Calculated properties

Calculations on intermetallic Lu7Pt16Cu8Be (space group Imm2) with r2SCAN yield a shear modulus of 67 GPa and a Young's modulus of 177 GPa.

Calculations on MgCdHfS4 (space group Imma) with r²SCAN+rVV10 yield a shear modulus of 25 GPa and a Young's modulus of 67 GPa.

Calculations on Ni2(Se2O7)(SeO4) (space group Amm2) with r²SCAN+U+rVV10 yield a shear modulus of 24 GPa and a Young's modulus of 63 GPa.

Calculations on Ta4VSi3 (space group I4/mcm) with r2SCAN yield a shear modulus of 126 GPa and a Young's modulus of 318 GPa.

With r2SCAN, we obtain for the lithium lanthanum magnesium oxide LiLa3MgO6 (space group R-3c) a shear modulus of 61 GPa and a Young's modulus of 156 GPa.

With r2SCAN, we obtain for In4GeS4 (space group Pa-3) a shear modulus of 19 GPa and a Young's modulus of 49 GPa.

In the lab, CoSi2 (Fm-3m) shows a Young's modulus of 160 GPa. With PBEsol, we obtain for fluorite-type cobalt disilicide (space group Fm-3m) a shear modulus of 75 GPa and a Young's modulus of 199 GPa.

Calculations on the titanium tungsten carbide Ti3W4C7 (space group P6_3/mmc) with r2SCAN yield a shear modulus of 244 GPa and a Young's modulus of 591 GPa.

Calculations on NiTi2O5 (space group Cmcm) with r²SCAN+U yield a shear modulus of 75 GPa and a Young's modulus of 197 GPa.

With r2SCAN, we obtain for intermetallic Mn2VAl (space group Fm-3m) a shear modulus of 82 GPa and a Young's modulus of 195 GPa.

With r2SCAN, we obtain for Mg4SnTaN6 (space group C2) a shear modulus of 108 GPa and a Young's modulus of 270 GPa.

Calculations on the lutetium indium hafnium nitride Lu21In6HfN28 (space group R-3) with r2SCAN yield a shear modulus of 130 GPa and a Young's modulus of 317 GPa.

Calculations on the barium nickel phosphide BaNi2P4 (space group Cccm) with r2SCAN yield a shear modulus of 60 GPa and a Young's modulus of 150 GPa.

With r2SCAN, we obtain for Th2MoO4(AsO4)2 (space group C2/c) a shear modulus of 28 GPa and a Young's modulus of 71 GPa.

With PBEsol, we obtain for Sc15Ru8IrPt7Si (space group Cm) a shear modulus of 69 GPa and a Young's modulus of 183 GPa.

With r²SCAN+rVV10, we obtain for Ac4Si2PO8Cl (space group P2_1/m) a shear modulus of 44 GPa and a Young's modulus of 113 GPa.